When a (11-20)-oriented trigonal KTlAu2Te2 surface (#164) (9.3 Å thick film) is calculated with DFT-r2SCAN, the VBM depth below vacuum is 4.67 eV.
We ran DFT (LDA) on a (100)-oriented orthorhombic InAlAsSb surface (#31) (15.1 Å thick film) and found that its VBM depth below vacuum is 5.08 eV.
When CaF2 (Fm-3m) is measured, the ionisation energy is 11.96 eV (printed as work function, counted from valence band top). We ran DFT-PBEsol on the (311) surface of CaF2 (Fm-3m) (4.9 Å film) and found that its VBM depth below vacuum is 6.62 eV.
We ran DFT-r2SCAN on a (010)-oriented orthorhombic calcium peroxide surface (#33) (5.4 Å thick film) and found that its VBM depth below vacuum is 3.28 eV.
When the (100) surface of Cs2CaCl2I2 (I4/mmm) (10.8 Å film) is calculated with PBEsol+D3(BJ), the VBM depth below vacuum is 5.15 eV.
We ran r2SCAN+D3(BJ)-ATM on a (100)-oriented tetragonal Li2MgTiO4 surface (#119) (10.1 Å thick film) and found that its VBM depth below vacuum is 5.90 eV.
We ran HISS on the (100) surface of KCd2F5 (Immm) (8.7 Å film) and found that its VBM depth below vacuum is 8.76 eV.
We ran DFT-r2SCAN on a (010)-oriented monoclinic GaAlB2P4 surface (#8) (7.0 Å thick film) and found that its VBM depth below vacuum is 5.65 eV.